First-principles data

AM05 run on TaMoCo3Al3 in Pmm2 finished: density of states within about 0.2 eV of the Fermi level = 0.933 states/eV per atom, spin polarisation near the Fermi level = -11.15 %, largest spin moment on one atom = 0.766 μB
HSE run on ScSb3Se4Te2, sheet, +3% uniaxial strain in its plane, at right angles to a shortest lattice vector, other dimensions held finished: calculated band gap = 1.3 eV
rev-vdW-DF2 run on ZrSSe in P63mc finished: elastic constant C13 = 8.98 GPa, elastic constant C33 = 37.70 GPa, elastic constant C44 = 6.94 GPa, Poisson's ratio (Hill average) = 0.253
r²SCAN run on Mg2ScMoO6 in C2/m finished: largest spin moment on one atom = 0.852 μB
DD-r²SCANH run on CsHTe in P2_1/m, under an applied pressure of 0.5 GPa finished: calculated band gap = 3.8 eV
HSEsol run on Pt2Ag3 in I4/mmm finished: density of states within about 0.2 eV of the Fermi level = 0.306 states/eV per atom
GGA-PBEsol run on CrNb3C2N2 in P3m1 finished: formation energy = -0.6 eV per atom
PET-OMAD-S (machine-learned potential) run on beta-zirconium monosilicide, uniaxially strained by +2.25% along [100], zero transverse strain finished: energy relative to the unstrained cell = 5.348 meV/atom, uniaxial stress, positive in tension = 4.379 GPa
r²SCAN run on AuIn in Pnma, +3.6% uniaxial strain parallel to [100] (remark: doubtful) finished: energy relative to the unstrained cell = 2.669 meV/atom
r²SCAN-L run on C4H12F2CuN20 in P4nc finished: largest spin moment on one atom = 0.653 μB
GGA-PBEsol run on Na2ScRuO6 in Fm-3m finished: formation energy = -1.8 eV per atom
r²SCAN run on MoWPt4 in C2/m finished: lattice constant a = 4.831 Å, lattice constant b = 8.313 Å, lattice constant c = 4.830 Å, density = 19.32 g/cm³, mean distance to the nearest neighbour = 2.733 Å, β of the conventional cell = 110.0 °
MN12-SX run on Ba2Y2O4IBr in P4mm finished: calculated smallest direct gap = 3.728 eV
GGA-PBEsol run on B2 TiRu in Pm-3m finished: elastic constant C44 = 93.35 GPa, Poisson's ratio (Hill average) = 0.287, longitudinal speed of sound in a polycrystal = 6.682 km/s, transverse speed of sound in a polycrystal = 3.655 km/s, elastic Debye temperature = 501.9 K
PET-MAD-S 1.6 (machine-learned potential) run on MgPb2SnTe3S in Pm finished: volume = 31 Å³ per atom
HSE run on YPd4Cu2Si in R-3m finished: density of states within about 0.2 eV of the Fermi level = 0.367 states/eV per atom